r2SCAN meta-GGA gives LuCuAs₂ (space group P4/nmm) a calculated band gap of 0.00 eV.